r2SCAN+U run on V₄CaO₁₀ (No. 25) finished: crystallographic density Dx = 3.45 g cm⁻³, energy relative to competing phases = 39 meV atom⁻¹
r²SCAN run on Ca₇AgO₁₆ (No. 1), (100) face finished: E_surf = 0.52 J m-2
r²SCAN run on BiZr₅ (No. 65) finished: elastic shear modulus = 30 GPa, Young's modulus E = 83 GPa
r²SCAN run on Th₄Y (No. 71) finished: E_form = 0.04 eV atom⁻¹
r2SCAN+U ΔSCF, scaled to measurement run on tetragonal BaO₂ (No. 139) finished: estimated E_abs (Ce³⁺, lowest 4f→5d) = 3.02 eV
r²SCAN run on Ni8Si2P (C2/m), (100) surface, no spin finished: E_surf = 1.96 J m-2
r2SCAN+rVV10 run on SnSb₃ (No. 166), (02-21) face finished: E_surf = 0.46 J m-2
r²SCAN run on Sc3Se (Pnma), (010) surface finished: E_surf = 1.12 J m-2